Calculated properties

orthorhombic K2PdTe2 (space group Immm) was studied in DD-RSH-CAM with spin-orbit coupling, where its computed VBM–CBM gap equals 1.4 eV.

Within DD-r²SCANH with spin-orbit coupling, Cs2PdBr4 (space group P4/mmm) is found to have a computed VBM–CBM gap of 4.4 eV.

double perovskite BaSmCo2O6 was studied in r2SCAN (remark: 4f levels left out), where its computed VBM–CBM gap equals 0.0 eV.

cubic Ba2GePoO6 (space group Fm-3m) was studied in HSE06, where its computed VBM–CBM gap equals 2.6 eV.

Within r²SCAN+U, orthorhombic perovskite NaMnF3 is found to have a computed VBM–CBM gap of 3.9 eV.

Within rev-vdW-DF2, rhombohedral SrCaN (space group R3m) is found to have a computed VBM–CBM gap of 0.0 eV.

KGaGe (space group P63/mmc) was studied in PBE, where its computed VBM–CBM gap equals 0.0 eV.

orthorhombic KSrP (space group Pnma) was studied in HSE06, where its computed VBM–CBM gap equals 2.2 eV.